Calculated properties

gaseous MnCp(CO)(SMe2), name: carbonyl(cyclopentadienyl)(dimethyl sulfide)manganese by PBE0-D3(BJ)//ωB97X-D3(BJ) (remark: not checked against measurements; a ground state's spin is unsure) -> adiabatic ionization energy 5.59 eV, adiabatic electron affinity (the anion is in loosely held pieces) 0.38 eV, anion vertical detachment energy (the anion is in loosely held pieces) 1.16 eV
ZnTe (F-43m) with I replacing 1.56% of the Te atoms (2.8×10²⁰ cm⁻³), ordered doping with neutral centers, lattice parameters constrained to undoped r2SCAN+rVV10 values, excluding spin-orbit coupling by DFT (r2SCAN) (remark: not checked against measurements) -> Fermi level above the conduction band edge (undoped host with as many electrons in rigid bands) 0.485 eV, density of states at the Fermi level (undoped host with as many electrons in rigid bands) 2.6e+21 per eV per cm³
Si0.5Ge0.5(100), with OH on each dimer's Si and H on its Ge, on alternate sides of the row, surface O atom (bonded to H, and to Al of the adsorbate; accepting an H bond from O; 0.9 Å above the adsorbate-free surface's top heavy atom) beside reacted AlEt3 (split into C4H11AlO (with OH from the slab, with no bond to the surface) and C2H5 (on Si)), coverage 0.82 per nm² by r2SCAN on r2SCAN+rVV10 geometries (remark: one random arrangement of the alloy; other products may be lower) -> Bader charge of O (ground state) -1.46 e, Bader charge of O (with the core hole, counting its charge) -0.88 e
In-Ga-Zn oxide (amorphous, 2:1:1 metal atomic ratio), Zn atom (bonded to 4 O; 3.01 Å from the defect) at interstitial H (charge -1; as H on metal; nearest metals In at 1.8 Å, In at 1.9 Å, Zn at 2.7 Å, Zn at 3.0 Å and In at 3.2 Å) by DFT (r2SCAN) (remark: not checked against measurements; a learned potential made the glass; usually not the lowest form at this charge; without the cell's charged background, about 0.2 eV higher per unit of positive charge; with the core hole its sign may differ) -> initial-state Zn 1s binding-energy shift (relative to its element's mean in the defect-free film) 0.23 eV, initial-state Zn 1s binding-energy shift (relative to the same atom without the defect) 0.07 eV
Al(CH₃)₂ adsorbed on the CH₃-precovered (6.6 nm⁻²), Al/Co-terminated CoAl(110) surface, simulation cell of 0.91 nm² in the surface plane by RPBE//rev-vdW-DF2 (remark: the same calculation in rev-vdW-DF2 missed its lab check on clean surfaces; the layer rearranges into a higher form than its reference, and a lower one may exist; an adsorbed state may be short-lived) -> formation energy (against Al(s), CH4(g) and H2(g)) 1.75 eV, change in adsorption energy from the clean surface (positive if weaker) 1.19 eV
ferroelectric orthorhombic HfO₂, complex formed by interstitial H and a La atom occupying a Hf lattice site, charge -1, spin 1/2, about C1 symmetry, nucleus: O with 2 Hf at 2.00 to 2.03 Å and 1 La at 2.40 Å, 2.47 Å from the atom with the most spin by hybrid DFT (HSE06) (remark: this charge is never the stable one; the electron may be partly the host's own) -> net p spin on the atom (in its PAW sphere) 0.027 electrons
VN in P6̄m2, vacancy-assisted In migration, V-site substitutional–vacancy pair, vacancy also on the V site by RPBE on r2SCAN geometries (remark: the same calculation in r2SCAN missed its lab check; a structure wasn't relaxed in its final electronic state) -> activation energy of diffusion at a fixed vacancy concentration 1.80 eV
HF/HCl-induced Si–N scission in Si(CH₃)(OH)₂-NHSiH₃ (a cluster mimicking SiCN) in aqueous medium, explicit solvation by 3 extra waters, 1 molar etchant in preassociated form, associative channel by r2SCAN-D4/SMD//B3LYP-D4 (remark: this method missed its lab check; in ωB97M-V/SMD it lies below a neighboring minimum, so is no barrier from that side) -> Gibbs energy of the second transition state relative to the separated reactants (Si-N breaks, 25 °C) -9.7 kJ/mol
bare zinc-blende ZnS(110), etch step SF4(g) → F (on 1 Zn) + SF3 (on 1 S and 1 Zn) (SF4 breaking its S-F bond), 1.22 nm² cell by transition-state theory on rev-vdW-DF2//r2SCAN+rVV10 (remark: not checked against measurements) -> log10 of the rate of crossing the barrier in s⁻¹ (from the gas at 1 Torr, per free site, 25 °C) -9.6, log10 of the rate of crossing the barrier in s⁻¹ (from the gas at 1 Torr, per free site, 250 °C) -5.0, log10 of the rate of crossing the barrier in s⁻¹ (from the gas at 1 Torr, per free site, 600 °C) -2.3, log10 of the rate constant of crossing the barrier in s⁻¹ (from the adsorbed state, 25 °C) -7.0, log10 of the rate constant of crossing the barrier in s⁻¹ (from the adsorbed state, 250 °C) 1.3, log10 of the rate constant of crossing the barrier in s⁻¹ (from the adsorbed state, 600 °C) 5.7
zinc blende GaAs, complex formed by a S atom occupying an As lattice site and Ga on the As site, charge 0, spin 1/2, about C1 symmetry, nucleus: As with 4 Ga at 2.45 to 2.49 Å, 3.94 Å from the atom with the most spin by DD-PBE0 on HSE06 geometries (remark: sensitive to the k-mesh; the isotropic part lacks core polarization) -> isotropic ⁷⁵As hyperfine coupling a 50.8 MHz, axial ⁷⁵As hyperfine coupling b (A∥ = a + 2b) 22.6 MHz
the reaction CH3CH(CH3)OH* → CH3CH(CH2)OH* + H* on Mo(110) precovered with 10.7 F per nm², 1.12 nm² cell by RPBE//rev-vdW-DF2 (remark: the layer has a lower arrangement that the search missed; the layer rearranges into a higher form than its reference, and a lower one may exist) -> activation barrier from the adsorbed reactant 1.66 eV, energy of the transition state less that on the clean surface, both relative to the gas 0.25 eV
the reaction Cu(hfac)(cod)* → Cu(hfac)* + cod* on Al-terminated θ-CuAl2(001) precovered with 1.6 CH3CH(CH2)CH3 per nm², 1.83 nm² cell, cod: 1,5-cyclooctadiene, hfac: hexafluoroacetylacetonate by harmonic transition-state theory on optB88-vdW//rev-vdW-DF2 (remark: the same calculation in rev-vdW-DF2 missed its lab check on clean surfaces' barriers; the surface itself rearranges; an adsorbed state may be short-lived; it may split as it lands; the layer has a lower arrangement that the search missed; the saddle has no imaginary mode on a rigid slab; the layer rearranges into a lower form than its reference; may be too fast, as any rise to the separated fragments isn't counted; further bonds break past the saddle) -> log10 of the forward rate constant in s⁻¹ (200 °C) 2.2, log10 of the forward rate constant in s⁻¹ (300 °C) 4.2, log10 of the forward rate constant in s⁻¹ (400 °C) 5.6